DFT results

transition-state theory on r²SCAN+rVV10 run on a-Al2O3 (7.2 OH/nm²), reaction O-H* + SnCl4 → O-SnCl3* + HCl, surface cell area 1.11 nm², p = 10 Pa (remark: this method missed its lab check on sticking probabilities; one patch of a glass that a learned potential made; other bonds change too; the adsorbed product is no minimum; the products lie above the transition state; the slab has a lower form) finished: log10(net TOF / s⁻¹) at 150 °C, without competing reactions = 2.9, log10(net TOF / s⁻¹) at 250 °C, without competing reactions = 4.1, log10(net TOF / s⁻¹) at 350 °C, without competing reactions = 4.1, log10(net TOF / s⁻¹) at 450 °C, without competing reactions = 4.0
r²SCAN on r²SCAN+rVV10 geometries run on bare Mo(110), C atom (bonded to 3 H and S) of intact adsorbed MeSO3H, coverage 0.89 per nm² (remark: at best metastable, as a reacted form is lower; the hole is probably overscreened in this small cell; a charge-transfer final state, so the main line may lie higher) finished: Q_Bader of C (final state, incl. core-hole charge) = -1.20 e, adsorbate's uptake of Bader electrons in response to core ionisation (overstates the charge transfer) = 0.64
HSE06-D3(BJ)//r²SCAN+rVV10 run on β-Si3N4(0001) with 6.0 NH2 and 6.0 NH per nm², etch step (*N)2SnF2 + HCl(g) → (*N)SnClF2 + *NH (HCl breaking the Sn-N back bond; once the site has reacted with 1 HF; Sn in place of the reacting Si atom; the site also has a dative bond to *NH2), 1.50 nm² cell (remark: not checked against measurements; other bonds change too) finished: ΔE_rxn (separated reactants → product, best site found) = -1.24 eV
a collision-limit estimate on ωB97M-V//PBE0-D3(BJ) run on gas-phase reaction BMe2(CF3) → BMe(CF3) + Me (remark: not checked against measurements) finished: upper-bound log10 k(p→∞) at 200 °C, with k in s⁻¹ = -32.4, upper-bound log10 k(p→∞) at 300 °C, with k in s⁻¹ = -23.5, upper-bound log10 k(p→∞) at 400 °C, with k in s⁻¹ = -17.2
DFT (r2SCAN) run on a-In-Ga-O (cation ratio In:Ga = 1:2), O atom (bonded to 2 In and 1 Ga; 2.98 Å from the defect) at interstitial H (charge -1; as a hydroxyl; nearest metals Ga at 2.5 Å, In at 2.6 Å, Ga at 2.6 Å, In at 2.8 Å and Ga at 2.9 Å) (remark: not checked against measurements; a learned potential made the glass; metals trap two of the electrons, and in HSE06 such forms are almost never as stable as charge +1; includes a lasting rearrangement of the glass; without the cell's charged background, about 0.2 eV higher per unit of positive charge; with the core hole its sign may differ) finished: ΔEB(O 1s, initial state) with respect to the pristine-film O average = -0.84 eV, initial-state O 1s core-level shift (CLS) from the same atom's binding energy in the pristine structure = -0.19 eV
optB88-vdW//rev-vdW-DF2 run on CH3CH2C(O)CHCCHCHCH adsorbed on the Ru (0001) facet (remark: the same calculation in rev-vdW-DF2 missed its lab check) finished: formation energy E_f with respect to gaseous CH4, H2O and H2 = 6.05 eV
r²SCAN+rVV10 run on tetragonal (P42/nmc) Hf0.5Zr0.5O2 with Sn on 18.8% of the cation sites, stress-free, one quasi-random Hf13Zr13Sn6O64 cell (remark: not checked against measurements) finished: shortest pseudocubic lattice parameter = 5.062 Å, intermediate pseudocubic lattice constant = 5.078 Å, long-axis lattice parameter of the pseudocubic cell = 5.265 Å
CCSD(T)//PBE0-D3(BJ) run on gas-phase reaction Al(N(CH3)2)2(CH3) → AlH(N(CH3)2)(CH3) + CH3NCH2 (remark: the same calculation in ωB97M-V missed its lab check on main-group barriers) finished: enthalpy of activation at 298 K for a single step = 179.1 kJ mol⁻¹
DD-RSH-CAM run on hafnon (HfSiO4), boron replacing silicon (remark: this method missed its lab check) finished: (0/-1) defect level above the top of the valence band = 2.51 eV, (0/-1) defect level below the bottom of the conduction band = 6.35 eV
RPBE run on TaC in Fm-3m, stretched along [100], otherwise unconstrained (remark: not checked against measurements; in r2SCAN an instability sets in before the peak) finished: nominal tensile strain at the stress maximum = 15 %
r²SCAN+rVV10 run on adatom of H on free-standing monolayer WS2 (2H) under 4% biaxial tension finished: lowest-energy charge state for a mid-gap Fermi level = 1 e
DFT (r2SCAN) run on HfO2 in P21/c, monoclinic baddeleyite phase, a < b < c, β = 100°, [101] tension, all other stress components relaxed finished: volume change at 6.2% tensile strain = 2.5 %, volume change at 7.5% tensile strain = 3.0 %
B3LYP-D4/C-PCM run on first intermediate in the aqueous oxidation of the Si-Si bond of SiH2F-SiH3 (a cluster model of silicon) by HO2⁻, 3 further explicit waters, etchant at 1 mol/L, multistep oxidation; at this point: adduct finished: Si–Si(leaving group) distance = 2.355 Å, silicon–oxygen distance in the new bond = 2.059 Å, ∠(new ligand–central atom–leaving group) = 89 deg
DFT (PBEsol) run on Ti in P63/mmc, Sc on Ti's site at the prismatic ⟨a⟩ edge dislocation, Burgers vector 1/3⟨11-20⟩, line along [0001], glide plane (1-100), one defect per 9.2 Å of line finished: dNN(Sc) in the bulk = 2.89 Å, Löwdin charge of Sc in the bulk = 0.02 e
PBEsol on HSE06 geometries run on 4H-SiC in P63mc, Mg on Si's site next to interstitial H, 4H polytype, charge +1, spin 1, on the quasi-cubic site of Si, about Cs symmetry, nucleus: Si with 4 C at 1.87 to 1.89 Å, 1.87 Å from the atom with the most spin, mean of 2 alike finished: site spin magnetisation (Voronoi-cell integration) = 0.011 electrons
DFT (r2SCAN) run on CuAl2 in I4/mcm, interstitial hydrogen diffusion, at the highest-energy saddle point for 3D diffusion, H coordinated by 4 Al and 1 Cu finished: q_Bader(H) = -0.99 e, hydrogen atomic volume V from Bader partitioning = 7.3 Å³
r²SCAN+rVV10 run on initially unpassivated platinum (110) surface with chlorine adsorbed to an areal density of 13.8 atoms/nm², 0.87 nm² slab cell (remark: a rebuilt layer, which a real surface needn't reach; its electronic state is in doubt; r2SCAN+rVV10's magnetism here may be an artefact) finished: back-bond scission count per cell = 11
RPBE//rev-vdW-DF2 run on shcherbinaite (V2O5) (remark: not checked against measurements; has imaginary modes) finished: harmonic-phonon reaction enthalpy for formation from solid V and O2 gas (298 K, 1 bar) = -2.137 eV per atom
harmonic transition-state theory on r²SCAN+rVV10//rev-vdW-DF2 run on surface reaction NH3_ads → NH2_ads + H_ads on Ir(111) with 13.6 × 10¹⁴ cm⁻² of preadsorbed F, slab cell with a surface area of 1.03 nm² (remark: the same calculation in rev-vdW-DF2 missed its lab check on clean surfaces' barriers; any barrier to entering the layer is left out) finished: log10(sr) at 300 °C, with sr the reactive sticking coefficient without blocking by the layer = 0.0
LAK on r²SCAN geometries run on Si3Ge (P-4m2) containing 1.5×10²¹ In atoms/cm³ in place of 12.5% of the Ge atoms, chemically ordered alloy, periodic neutral impurities, r2SCAN lattice of the undoped host, spin-orbit coupling neglected (remark: the same calculation in HSE06 missed its lab check) finished: calculated Eg(doped) − Eg(undoped), taken between host-like band edges = -0.198 eV
ωB97M-V//ωB97X-D3(BJ) run on exchange reaction MoO2Br2(g) + SiH3N(CH3)2(g) → MoO2(N(CH3)2)Br(g) + SiH3Br(g) finished: Eckart tunneling correction factor for the highest transition state at 100 °C = 1, Eckart tunneling correction factor for the highest transition state at 200 °C = 1, Eckart tunneling correction factor for the highest transition state at 300 °C = 1, Eckart tunneling correction factor for the highest transition state at 400 °C = 1
r²SCAN-D4//ωB97X-D3(BJ) run on gas-phase dissociative ionization e⁻ + Ir(allyl)(CO) → Ir(allyl)⁺ + CO + 2 e⁻ (remark: not checked against measurements) finished: reaction threshold energy from thermochemistry at 0 K = 9.94 eV
HSE06 on r²SCAN geometries run on GaAs in F-43m, sulfur on the arsenic sublattice at the Ga-core 30° Shockley partial dislocation, Burgers vector 1/6⟨112⟩, line along ⟨110⟩, glide plane (111), core structure: glide set, with its core atoms paired along the line, one defect per 16.0 Å of line (remark: the same calculation in r2SCAN missed its lab check in Si; includes the potential of a charged line, which depends on the cell) finished: dislocation binding energy for a Fermi level 0.42 eV above the valence band maximum, positive if attractive = 0.47 eV, dislocation binding energy for a Fermi level 1.27 eV above the valence band maximum, positive if attractive = 0.47 eV
RPBE run on B2 NiAl in Pm-3m, gallium replacing aluminum (remark: not checked against measurements) finished: trace of the relaxation volume tensor = 0.7 Å³, formation energy sensitivity to equibiaxial tensile strain in the (001) plane, ∂E_form/∂ε = -4 meV/%, ∂E_form/∂ε for [100] uniaxial loading with free lateral relaxation, tensile strain positive = -1 meV/%
ωB97M-V//ωB97X-D3(BJ) run on gaseous ZnCl(AsH3), name: (arsine)chlorozinc (remark: not checked against measurements) finished: adiabatic electron affinity (optimised anion fragmented but still loosely held together) = 2.18 eV
HSE06 on r²SCAN geometries run on ZnS in P63mc, (0001) extrinsic stacking fault (remark: not checked against measurements) finished: fault energy per unit area = -9.6 mJ/m²
ωB97M-V//ωB97X-D3(BJ) run on gas-phase ligand exchange Ir(acac)(cod) + AlH3 → IrH(cod) + AlH2(acac), acac: acetylacetonate, cod: 1,5-cyclooctadiene finished: Eckart tunneling correction factor for the highest transition state at 100 °C = 1, Eckart tunneling correction factor for the highest transition state at 200 °C = 1, Eckart tunneling correction factor for the highest transition state at 300 °C = 1, Eckart tunneling correction factor for the highest transition state at 400 °C = 1
scalar-relativistic r²SCAN run on isolated Ru⁰–Rh⁰ atom pair, lowest state found, positive when the dipole vector (− to +) points toward Rh finished: μ(R = 0.3 Å) = -0.04 D, μ(R = 0.35 Å) = -1.00 D, μ(R = 0.4 Å) = -0.42 D, μ(R = 0.45 Å) = -0.55 D, μ(R = 0.5 Å) = -0.90 D, μ(R = 0.6 Å) = 0.29 D
RPBE on r²SCAN+rVV10 geometries run on a shorted capacitor of wurtzite Al0.67Sc0.33N (0001) between Al(111) electrodes, 6 cation planes thick, ordered alloy with zigzag chains of the rarer cation, fcc Al strained to fit the film, abrupt single-domain model (remark: not checked against measurements; the film is so thin that its interfaces distort its middle; an electrode reconstructed) finished: out-of-plane electric field in the film (negative when opposite to the polarization) = 1.4 MV/cm
r²SCAN-D4/SMD//B3LYP-D4 run on the aqueous cleavage of the Si-N bond of Si(OH)3-N(SiH3)2 (a cluster model of silicon nitride) by water (helped by NH3), 3 further explicit waters, etchant at 1 mol/L, associative path (remark: this method missed its lab check; ωB97M-V's Si-N barriers are far below those from measured etch rates) finished: largest free energy barrier at 25 °C measured from the reactants or any preceding minimum = 61.0 kJ mol⁻¹, log10 of the Eyring rate constant per bond (s⁻¹) at 25 °C and 1 M etchant = 2.1
ωB97M-V/SMD//B3LYP-D4 run on the aqueous cleavage of the Si-O bond of Si(OH)3-OHf(OH)3 (a cluster model of a silicate of Hf) by HF2⁻, 3 further explicit waters, etchant at 1 mol/L, associative path (remark: this method missed its lab check; includes the metal's uptake of water; the metal may hold too few waters; forms with a further bridge, which can be much lower, were left out) finished: electronic energy ΔE of the prereaction complex referenced to the free reactants = -154.3 kJ mol⁻¹, ΔE_elec of TS1 (Si–F formation, H transfer) vs. separated reactants = -92.1 kJ mol⁻¹, electronic energy change on forming the intermediate adduct from the isolated reactants = -129.6 kJ mol⁻¹, ΔE_elec of the Si–O bond-breaking transition state TS2 vs. separated reactants = -120.8 kJ mol⁻¹, electronic energy of the post-reaction complex with respect to the separated reactants = -161.2 kJ mol⁻¹
r²SCAN+rVV10 run on hydroxylated α-cristobalite SiO2(101) (single silanols, 4.9 OH/nm²), N atom (in CHNO; bonded to H and C, and to Si of the surface) of reacted HNCO (turned into CH2NO2 (with OH from the slab, on Si)), at a coverage of 0.61/nm² (remark: other products may be lower) finished: N-H bond distance = 1.01 Å, N-C bond distance = 1.36 Å, interatomic distance of the N-Si bond (adsorbate to substrate) = 1.74 Å, vertical distance above the highest heavy atom of the adsorbate-free surface = 0.1 Å